First-principles data

1. tetragonal Ti-Zn-In compound Ti2ZnIn (P4/mmm, no. 123): r²SCAN shear modulus μ 66 GPa, Young's modulus 163 GPa
2. scheelite calcium tungstate: r2SCAN+U, of the electrons alone, at long wavelengths Δn 0.012, refractive index n 1.898; vs measured: size of the birefringence = 0.017 (scheelite, single crystal, natural gem mineral), refractive index = 1.9 (scheelite, at 589 nm)
3. tetragonal Zr-In compound ZrIn3(001) surface (I4/mmm, no. 139): r²SCAN (remark: on the ZrIn side of (001), next to Zr) r2SCAN final-state (FS) energy of NH3 split into neighbouring adsorbates -0.60 eV
4. monoclinic Hf2Mo2C3 (hafnium molybdenum carbide) (C2/m, no. 12): r²SCAN density ρ 10.91 g/cm3, E_hull (compound itself excluded from the hull) 43 meV atom⁻¹, cohesion energy 7.32 eV atom⁻¹, Fermi-level density of states 0.39 per eV per atom
5. monoclinic TiW2O8 (titanium tungsten oxide) (C2/c, no. 15): HSE06 cell volume per atom 11.8 Å^3/atom
6. monoclinic Ca-Ni-In compound Ca3Ni2In3(100) surface (C2/m, no. 12), NM calculation: r²SCAN surface energy per unit area 0.64 J m⁻²
7. Ba4Bi2O (I4mm): r2SCAN+rVV10 ΔHf -1.73 eV atom⁻¹
8. orthorhombic Cd3BeS4 (cadmium beryllium sulfide) (Pmn2_1, no. 31), (100)-oriented surface: DD-RSH-CAM, as a correction to r2SCAN+rVV10 ionisation energy (DD-RSH-CAM) 7.01 eV, electron affinity (EA) from the DD-RSH-CAM hybrid functional 3.67 eV
9. rhombohedral In3AlO6 (indium aluminum oxide) (R-3, no. 148): r2SCAN+rVV10 ΔHf -2.25 eV atom⁻¹
10. tetragonal Ag8Cu8Hg8FeGe7S32 (I-4, no. 82): r²SCAN largest local moment 3.44 Bohr magnetons, Js 0.03 T, absolute value of the spin polarization at EF 95 %, energy by which FM order is favored over the best competing order 16 meV per magnetic atom
11. TaMo4Si3 (I4/mcm), (001) surface: r²SCAN workfunction 4.10 eV
12. Hf2Zr6N (P-3m1): r²SCAN ΔHf -0.45 eV atom⁻¹